Task: estimate the r²SCAN result for hcp-Hf symmetric tilt GB, GB plane (10-16), tilt axis [1-210] (remark: not checked against measurements).
Answer: work of separation 3.14 J/m²

Task: estimate the r²SCAN result for the L10 TiAl(101) / 7.2 F atoms per nm² / L10 TiAl(101) junction (listed from the bottom up, close-packed rows parallel, the two leads aligned) (remark: this method missed its lab check; an idealized interface; the parted faces rebuild; a lower electronic state may exist).
Answer: work of separation (at the weakest cut) 1.38 J/m²